## the reactant complex of the gas-phase protolysis Hf(CH3O)3F + CH3OH → Hf(CH3O)4 + HF, singlet
ωB97X-D3(BJ) results
Hf-F distance (bond that the reaction breaks): 1.95 Å
Hf-F Mayer bond order (bond that the reaction breaks): 0.88
H-O distance (bond that the reaction breaks): 0.97 Å
H-O Mayer bond order (bond that the reaction breaks): 0.92
Hf-O distance (bond that the reaction forms): 2.38 Å
Hf-O Mayer bond order (bond that the reaction forms): 0.29